At the r2SCAN level, tetragonal Sr-Mg-Ti-Pt compound SrMgTiPt2 [I-4m2, tetragonal] shows an electric field gradient (EFG) V_zz at strontium nuclei of 3.58 ×10²¹ V/m², an EFG asymmetry (Sr) of 0.00, a Sr quadrupolar coupling constant C_Q (absolute value) of 26.4 MHz, a maximum strontium nuclear quadrupole resonance (NQR) frequency of 4.41 MHz, an electric field gradient (EFG) V_zz at magnesium nuclei of 1.17 ×10²¹ V/m² and an EFG asymmetry (Mg) of 0.00.
At the r2SCAN level, orthorhombic Ba-Pd-Ga compound Ba2PdGa3 [Fmmm, orthorhombic] shows an imaginary part of the interband dielectric function at 3 eV of 6.2 and an imaginary part of the interband dielectric function at 5 eV of 5.0.
At the r2SCAN level, HfPd6Cu5 [Cmmm] shows an electric field gradient (EFG) V_zz at hafnium nuclei of 3.02 ×10²¹ V/m², an EFG asymmetry (Hf) of 0.99, a Hf quadrupolar coupling constant C_Q (absolute value) of 246 MHz and a maximum hafnium nuclear quadrupole resonance (NQR) frequency of 47.3 MHz.
At the r2SCAN+rVV10 shifted to the HSE06 gap level, triclinic BaBS3 [P1, triclinic] shows a principal refractive index at 589 nm (24° from a) of 2.04, a RI at 589 nm (41° from the c axis) of 2.30 and a real part of the refractive index at 589 nm with the electric field 25° off the b axis of 2.46.
At the r2SCAN level, tetragonal Mo-Co-Al compound MoCo3Al2 [P4/mmm, tetragonal] shows a density of states at the Fermi level of 0.35 per eV per atom.
According to HSE06, LiGaVO4 [C2/m] has a calculated band gap E_g of 2.58 eV.
At the r2SCAN level, cubic Nb-Pt-Ag compound Nb6PtAg [Pm-3, cubic] shows a real permittivity ε′ at 633 nm of -7.0 and an Im(ε) at 633 nm of 32.
According to r2SCAN+rVV10, monoclinic cesium potassium sodium iodide (Cs2K3NaI6) [C2/m, monoclinic] has a mean Bader charge on cesium atoms of 0.80 e, a mean Bader charge on potassium atoms of 0.83 e, a mean Bader charge on sodium atoms of 0.89 e and a mean Bader charge on iodine atoms of -0.83 e.
According to r2SCAN+rVV10, Ca3MgNi2 [C2/m] has a ΔE_f of -0.05 eV per atom.
In experiments on GaN (P63mc), the band gap is 3.45 eV (298 K, direct). In experiments on GaN (hexagonal, P63mc), the band gap is 3.5 eV (0 K). According to HSE06, GaN [P42/mnm] has a calculated direct gap E_g^dir of 3.19 eV and a calculated E_g^SOC of 3.19 eV.
According to r2SCAN, La2NiGa2 [C2/m] has an imaginary part of the interband dielectric function at 3 eV of 12 and an imaginary part of the interband dielectric function at 5 eV of 6.4.
At the r2SCAN+rVV10 level, SnGeTe2 [Pnma] (remark: elastically unstable) shows a density of 5.51 g/cm^3.
According to r2SCAN, tetragonal yttrium magnesium iridium germanide (Y2MgIr4Ge3) [P-4m2, tetragonal] has a reflectivity for light of wavelength 450 nm of 49 %, a reflectivity for light of wavelength 550 nm of 47 %, a reflectivity for light of wavelength 633 nm of 49 % and a reflectivity for light of wavelength 650 nm of 50 %.
According to r2SCAN, tetragonal lanthanum tin silicide (La2SnSi2) [P4/mbm, tetragonal] (remark: metallic, and in good metals electrons carry most of the heat) has a ratio of bulk to shear moduli (K/G) of 2.27, a longitudinal wave velocity of 4.22 km/s, a S-wave velocity V_S of 2.22 km/s, an average elastic wave velocity v_m of 2.49 km/s, a Debye characteristic temperature of 251 K and a minimum lattice thermal conductivity κ_min of 0.55 W/m·K.
According to r2SCAN+rVV10 shifted to the HSE06 gap, triclinic C18H30O2 [P-1, triclinic] has a n(0) of 1.66, an electronic contribution to the dielectric constant of 2.76, a refractive index at 589 nm of 1.69, a Δn(λ → ∞) of 0.173, a birefringence at a wavelength of 589 nm of 0.197 and an Abbe number of 32.
According to r2SCAN, orthorhombic Ca-Pd-Ga compound Ca3Pd3Ga8 [Immm, orthorhombic] (remark: metallic, and in good metals electrons carry most of the heat) has a ratio of bulk to shear moduli (K/G) of 1.65, a longitudinal wave velocity of 4.65 km/s, a S-wave velocity V_S of 2.69 km/s, an average elastic wave velocity v_m of 2.99 km/s, a Debye characteristic temperature of 336 K and a minimum lattice thermal conductivity κ_min of 0.80 W/m·K.